{"compound": "C14 Ti2Ni3Si", "system": "compare: mixture", "method": "LDA", "calculated band gap in LDA [eV]": 0.00}